DFT results

We ran r²SCAN on Zr3Rh4Sn (space group #6) and found that its bare intraband plasma frequency ħω_p is 2.62 eV, its minimum unscreened ħω_p over polarizations is 2.39 eV, its lowest plasmon energy is 13.34 eV, its percentage of solar radiation absorbed by an opaque slab is 44 %, its T_lum (film thickness 10 nm) is 20 % and its width of the hyperbolic frequency range is 0.00 eV.
We ran r2SCAN shifted to the HSE06 gap on Rb2PbCr2O8 (space group #166) and found that its ordinary refractive index at 589 nm is 2.16 and its index of refraction for c-polarized light (589 nm) is 2.09.
We ran r²SCAN on ScZr (space group #63) and found that its small-sphere absorption in water over the 400–700 nm range is 12 μm²/μm³ and its small-sphere absorption in water over the 700–1350 nm range is 4.6 μm²/μm³.
We ran r²SCAN on Sr2Ni2Zn15 (space group #166) and found that its width of the hyperbolic frequency range is 0.00 eV and its ⟨ε_2^inter⟩ (800–2500 nm) is 60.
We ran r²SCAN on Ni2PtS4 (space group Imma) and found that its density of states at the Fermi level with spin-orbit coupling is 0.35 per eV per atom and its E_coh (SOC) is 4.19 eV/atom.
When La3Ag4P4O2 (space group I4/mmm) is calculated with r²SCAN, the D(E_F) is 0.20 per eV per atom.
When LiIn2AsO6 (space group #146) is calculated with r²SCAN, the effective mass of electrons in the (001) plane is 0.29 m0 and the electron effective mass m_e* along the c direction is 0.30 m0.
When CaAcPuO6 (space group #163) is calculated with r²SCAN, the energy above the convex hull is 2 meV per atom, the cohesive energy (E_coh) is 5.91 eV/atom, the density is 6.84 g/cc and the DFT+SOC formation energy is -3.106 eV/atom.
We ran r²SCAN on Rb2BaThO4 (space group P2/m) and found that its 5f orbital population per Th atom (occupied states) is 0.7, its normalized first moment of the occupied Th 5f projected density of states about the VBM is -1.01 eV, its 2p orbital population per O atom (occupied states) is 5.1 and its normalized first moment of the occupied O 2p projected density of states about the VBM is -1.27 eV.
We ran r2SCAN+rVV10 on Ba8Bi5Se (space group #82) and found that its Ba 5d partial density of states at the Fermi level per eV per Ba atom is 0.26, its Bi 6s partial density of states at the Fermi level per eV per Bi atom is 0.005, its Bi 6p partial density of states at the Fermi level per eV per Bi atom is 1.28 and its Se 4p partial density of states at the Fermi level per eV per Se atom is 0.058.
When CsLiCeO3 (space group #63) is calculated with HSE06, the theoretical direct band gap is 4.23 eV, the theoretical band gap with SOC is 4.04 eV and the theoretical min. direct gap (incl. SOC) is 4.04 eV.
We ran r²SCAN on Mo2CuAl5 (space group #123) and found that its Re(ε) at 633 nm is 21 and its imaginary dielectric function ε_2(633 nm) is 18.
When Y6SnAs2Te3 (space group #12) is calculated with r2SCAN+rVV10, the mean Y Bader volume is 16.6 Å³, the mean Sn Bader volume is 40.3 Å³, the mean As Bader volume is 34.9 Å³ and the mean Te Bader volume is 40.8 Å³.
We ran HSE06 on Na2LiMnBr6 (space group #1) and found that its largest magnitude of the magnetisation integrated over one Mn-centred atomic sphere is 4.01 Bohr magnetons.
When La2AuAl7 (space group #115) is calculated with r²SCAN, the wavelength at the reflectance minimum is 460 nm and the reflectance at the dip minimum is 57 %.
When ScCuGe2 (space group Cmcm) is calculated with r²SCAN, the average volume per atom is 17.0 Å³ per atom.